Computed values

## a-InGaZnO₄ (low density, 5.24 g/cc), Ga atom (bonded to 5 O; 3.86 Å from the defect) at an O vacancy (charge 0; the missing O was bonded to 1 Ga and 2 Zn; nearest metals Zn at 1.4 Å, Zn at 1.6 Å, Ga at 1.6 Å, Zn at 3.5 Å and Ga at 3.6 Å)
DFT (r2SCAN) results
remark: not checked against measurements; a learned potential made the glass; with the core hole its sign may differ
initial-state Ga 1s binding-energy shift (relative to its element's mean in the defect-free film): -0.02 eV
initial-state Ga 1s binding-energy shift (relative to the same atom without the defect): 0.00 eV